Computed values

We ran r2SCAN+rVV10 with HSE06 band edges on Au(111) (Fm3̄m) deposited on CaGa₄O₇(110) (C2/c) (remark: this method failed a lab check: a barrier's change between two metals on one substrate) and found that its Φ_Bn is 2.02 eV and its Φ_Bp is 2.47 eV.

We ran r2SCAN on Ta₂Ge (space group I4/mcm) and found that its formation energy from the elements is -0.33 eV atom⁻¹.

When the Na₂O(111) (Fm3̄m)/Ca₄P₂O(101) (I4/mmm) interface is calculated with r2SCAN+rVV10, the interface separation energy is 0.763 J/m^2, the minimum distance across the interface d_min is 2.26 Å and the interfacial dipole energy is -1.84 eV.

When Pm-3m NbIr3(110) on Fm-3m CeO2(110) is calculated with r2SCAN+rVV10 with HSE06 band edges (remark: this method failed a lab check: a barrier's change between two metals on one substrate), the Φ_Bn is 0.762 eV and the Φ_Bp is 2.72 eV.